{"formula": "wurtzite GaN", "sg": "P63mc", "case": "Fe on Ga's site next to Mg on Ga's site, charge 0, Cs symmetry", "xc": "RPBE at r2SCAN's lattice", "mean separation of the defect's magnesium atom from 3 neighbouring nitrogen atoms [angstrom]": 2.020}